crystal & case & functional & remark & result \\
\hline
Mn at a Si site of the [001] Σ5 (310) symmetric tilt grain boundary in C1 (CaF2-type) NiSi2 & one solute atom per 0.92 nm² & PBEsol & not checked against measurements & segregation energy from a substitutional site in bulk NiSi2 (negative if bound) (most stable site) 0.06 eV \\
P on the Ni sublattice at the coincidence-matched interface of Si-terminated NiSi2(111) and N-terminated TiN(111) & substituting for Ni 2.4 Å from the interface plane, one solute atom per 0.88 nm², matched at 7:12 surface cells, rotated by 10.9°, TiN strained by -2.8% and -2.8% & r²SCAN & not checked against measurements; an idealized interface, with no sites tried inside the TiN & segregation energy from a substitutional site in bulk NiSi2 (negative if bound) -1.85 eV \\
Cl substituting for Ni at the coincidence interface of Si-terminated NiSi2(111) with Si-terminated 3C-SiC(111) & one solute atom per 1.13 nm², matched at 9:13 surface cells, rotated by 13.9°, SiC strained by 2.9% and 2.9% & RPBE & not checked against measurements; an idealized interface, with no sites tried inside the SiC; the solute relaxes over 1 Å off that site & segregation energy from a substitutional site in bulk NiSi2 (negative if bound) (most stable site) -2.49 eV \\